substrate-free 1L 2H-MoS2 containing an intralayer Cr interstitial was studied in r²SCAN+rVV10 (remark: the same atoms are lower as another defect; such values missed their lab check), where its transition level above valence band (+1/0) equals 0.26 eV, its transition level below conduction band (+1/0) equals 1.50 eV, its transition level relative to the vacuum level (+1/0) equals -5.90 eV, its transition level above valence band (0/-1) equals 1.65 eV, its transition level below conduction band (0/-1) equals 0.12 eV and its transition level relative to the vacuum level (0/-1) equals -4.51 eV.
Within HSE06, Bi adatom on free-standing monolayer GaSe (remark: the defect holds the carrier little better than the perfect sheet does; the same atoms are lower as another defect; such values missed their lab check) is found to have a transition level above valence band (-1/-2) of 3.42 eV, a transition level below conduction band (-1/-2) of -0.58 eV and a transition level relative to the vacuum level (-1/-2) of -2.89 eV.
Within DD-RSH-CAM, manganese at an interstitial site in tetragonal zirconium oxide ZrO2 (P4_2/nmc) (remark: a lower state may be missing; less sure for a partly filled d or f shell; this method missed its lab check) is found to have a transition level above valence band (+3/+2) of 3.23 eV, a transition level below conduction band (+3/+2) of 3.44 eV, a transition level above valence band (+2/+1) of 5.28 eV, a transition level below conduction band (+2/+1) of 1.39 eV, a transition level above valence band (+1/0) of 5.72 eV and a transition level below conduction band (+1/0) of 0.95 eV.
Within DD-PBE0 on r²SCAN geometries, an extra Sb atom in hydrogenated amorphous silicon nitride (SiN:H) with 20% H (mean over cells' lowest sites) (remark: not checked against measurements; the glass is a bond-switching model; the guest binds to a flaw of the glass in some cells) is found to have a transition level above valence band (+3/+2) of 1.53 eV, a transition level above valence band (+2/+1) of 1.90 eV, a transition level above valence band (+1/0) of 2.65 eV and a transition level above valence band (0/-1) of 3.18 eV.